Computed values

cubic CdTe(110) with an orthorhombic TiSi(001) overlayer / r2SCAN+rVV10 / d<sub>min</sub> (film–substrate): 2.70 Å / interfacial dipole: -0.646 eV
cubic BAs(111)A with an orthorhombic Ag<sub>3</sub>Sn(100) overlayer, coincidence cell 2 / r2SCAN+rVV10 / d<sub>min</sub> (film–substrate): 2.31 Å / interfacial dipole: -0.596 eV
cubic Si(100) with a monoclinic CaGa<sub>4</sub>O<sub>7</sub>(110) overlayer / r2SCAN+rVV10 / d<sub>min</sub> (film–substrate): 1.71 Å / interfacial dipole: -1.10 eV
orthorhombic Tl<sub>2</sub>BeF<sub>4</sub>(100) with a fcc Au(111) overlayer / r2SCAN+rVV10 / d<sub>min</sub> (film–substrate): 2.57 Å / interfacial dipole: 0.498 eV
cubic Fe(110) with an orthorhombic Co<sub>2</sub>Si(100) overlayer / r2SCAN+rVV10 / d<sub>min</sub> (film–substrate): 2.22 Å / interfacial contact potential: -0.606 eV
rhombohedral RbSmO<sub>2</sub>(10-14) with a CsCl-type ThTe(110) overlayer / r2SCAN+rVV10 / d<sub>min</sub> (film–substrate): 2.24 Å / interfacial dipole: 2.49 eV
monoclinic AlGa<sub>3</sub>N<sub>4</sub>(010) [wurtzite (11-20)] with a fcc Pt(100) overlayer / r2SCAN+rVV10 / d<sub>min</sub> (film–substrate): 2.09 Å / interfacial dipole: 0.986 eV
rhombohedral RbYS<sub>2</sub>(10-14) with an orthorhombic V<sub>3</sub>B<sub>4</sub>(001) overlayer, coincidence cell 2 / r2SCAN+rVV10 / d<sub>min</sub> (film–substrate): 2.38 Å / interfacial dipole: 1.34 eV
monoclinic As<sub>2</sub>Se<sub>3</sub>(010) with a bcc V(110) overlayer / r2SCAN+rVV10 / d<sub>min</sub> (film–substrate): 2.39 Å / interfacial dipole: -0.513 eV
orthorhombic Zn<sub>2</sub>SnO<sub>4</sub>(001) [spinel (100)] with a cubic CoSi(100) overlayer / r2SCAN+rVV10 / d<sub>min</sub> (film–substrate): 1.73 Å
Pm-3m HfRu(100) on Pnma Sr3SiO(010) / r2SCAN+rVV10 / d<sub>min</sub> (film–substrate): 2.05 Å / interfacial dipole: 1.38 eV
tetragonal BaS<sub>3</sub>(001) with a tetragonal Ti<sub>5</sub>Si<sub>4</sub>(001) overlayer / r2SCAN+rVV10 / d<sub>min</sub> (film–substrate): 2.32 Å / interfacial dipole: -0.930 eV
Pm-3m YB6(110) on R3c BiFeO3(11-20) / r2SCAN+rVV10 / d<sub>min</sub> (film–substrate): 1.38 Å
rhombohedral YOF(0001) with a fcc Au(111) overlayer / r2SCAN+rVV10 / d<sub>min</sub> (film–substrate): 2.79 Å / interfacial dipole: 0.558 eV
R-3m PdCoO2(01-12) on R-3 ScCl3(0001) / r2SCAN+rVV10 / d<sub>min</sub> (film–substrate): 2.91 Å / interfacial dipole: 0.341 eV
cubic PbS(100) with an orthorhombic FeB(110) overlayer / r2SCAN+rVV10 / d<sub>min</sub> (film–substrate): 1.89 Å / interfacial dipole: 0.794 eV
cubic FeSi(110) with a cubic TiN(100) overlayer, coincidence cell 3 / r2SCAN+rVV10 / d<sub>min</sub> (film–substrate): 1.84 Å / interfacial dipole: -2.43 eV
cubic PbS(100) with a cubic VN(100) overlayer / r2SCAN+rVV10 / d<sub>min</sub> (film–substrate): 2.75 Å / interfacial dipole: 0.334 eV
cubic BaO(100) with a cubic TiN(100) overlayer / r2SCAN+rVV10 / d<sub>min</sub> (film–substrate): 1.95 Å / interfacial dipole: 1.97 eV
trigonal Ge<sub>2</sub>As<sub>2</sub>Te<sub>5</sub>(0001) with a tetragonal ZrS(001) overlayer / r2SCAN+rVV10 / d<sub>min</sub> (film–substrate): 3.20 Å / interfacial dipole: -0.891 eV
P4/nmm TaMoN(001) on F-43m ErNiSb(100) / r2SCAN+rVV10 / d<sub>min</sub> (film–substrate): 1.82 Å / interfacial dipole: -0.824 eV
cubic InP(110) with a TiSi<sub>2</sub>(010) (Cmcm) overlayer / r2SCAN+rVV10 / d<sub>min</sub> (film–substrate): 2.40 Å / interfacial dipole: -0.663 eV
cubic AlAs(110) with a cubic RuAl(110) overlayer / r2SCAN+rVV10 / d<sub>min</sub> (film–substrate): 2.37 Å / interfacial dipole: 0.290 eV